Computed values

compound & symmetry & system & functional & remark & result \\
\hline
orthorhombic Al$_2$B$_4$N$_3$As$_3$ & Amm2 & - & HSE06+D3(BJ) & - & electron effective mass 0.42 m0 \\
In2AlGaSe4 & P1 & - & r2SCAN meta-GGA & - & absorption edge at α = 10 μm⁻¹ 1.843 eV; R(589 nm) 33.23 %; index of refraction at 589 nm 3.612; extinction coefficient at 589 nm 0.607; index of refraction at 193 nm 1.641; extinction coefficient at 193 nm 2.005 \\
1T-PdSe2 & P-3m1 & +2% uniaxial strain along [1-100], other dimensions held & r2SCAN meta-GGA & - & nearest-neighbor distance averaged over all atoms 2.534 Å; shortest Se–neighbor distance in the first coordination shell 2.534 Å; distance from selenium to the furthest atom in its first coordination sphere 2.546 Å \\
cubic CsMnCl$_3$ & Pm$\bar{3}$m & - & HLE17 & - & largest single-site spin moment (m$_{max}$) 4.578 Bohr magnetons \\
tetragonal Sc$_2$Pd$_2$Pb & P4/mbm & +3% equibiaxial strain in (110) & PET-OMAD-S (machine-learned potential) & - & V/N 20 Å³/atom \\
trigonal Eu$_2$GeN$_2$O$_2$ & P$\bar{3}$m1 & - & SevenNet-0 (machine-learned potential) & - & min. optical phonon freq. at Γ (imag. as negative) 58.71 cm^-1 \\
Ti5C6 & Cmmm & - & MACE-MPA-0 (machine-learned potential) & without LO-TO splitting & maximum zone-center phonon frequency (no LO-TO splitting) 1015 cm^-1 \\
wurtzite CdSe & P63mc & +4.5% shear strain between [0001] and [11-20] & MACE-MPA-0 (machine-learned potential) & - & elastic strain energy 2.154 meV/atom; shear stress τ 0.507 GPa \\
rhombohedral Ag$_2$ZrCl$_6$ & R$\bar{3}$ & - & RS-DDH & - & theoretical smallest valence-to-conduction band gap at the same k-point 4.691 eV \\
trigonal Co$_3$Zn$_2$Sn & P$\bar{3}$m1 & - & DFT (PBE) & - & net magnetization 0.0 μB per atom \\
FrRb2VTe4 & I-42m & - & HSE06 hybrid DFT & - & ρ 4.346 g/cm³; nearest-neighbor distance averaged over all atoms 2.937 Å; a-axis lattice constant 8.834 Å; length of lattice vector c 9.355 Å; ⟨d$_{NN}$⟩ (V site, 4-fold coordination) 2.492 Å \\
orthorhombic Ti$_4$BC & Imma & under 4 GPa pressure & r2SCAN meta-GGA & - & V/N 14 Å³/atom \\